{"formula": "TiPtS2Se2", "sg": "#6", "case": "Se_Pt^{0}, 24-atom cell, from the pure elements", "xc": "rVV10", "formation energy [eV]": 1.78}